Computed values

At the PBEsol level, Bi2InTe3SeCl [Cm] shows a density of 7.070 g/cm^3, a mean NN distance of 2.902 Å, a unit cell dimension a of 13.62 Å, a lattice constant b of 4.209 Å, a unit cell dimension c of 9.851 Å and a ∠(a, c) of the conventional cell of 121.0 °. According to PBEsol, MoCu3 [Pmmn] has a density of 9.591 g/cm^3, a mean NN distance of 2.516 Å, a unit cell dimension a of 4.182 Å, a lattice constant b of 5.398 Å, a unit cell dimension c of 4.396 Å and an average Cu-site bond length (12 nearest neighbors) of 2.598 Å.